DFT results

Formula  Case  Theory  Remark  Lowest single-hop migration barrier [eV]  Solution energy at the saddle point of the lowest-barrier hop, relative to bulk Be [eV]
an extra Be atom in amorphous Ti47N33O20  relaxed from the largest voids, mean over sites  PBEsol on r2SCAN geometries  the same calculation in r2SCAN missed its lab check; a learned potential made the glass; the glass settled further at some sites; single hops understate the barrier to diffusion  0.92  0.57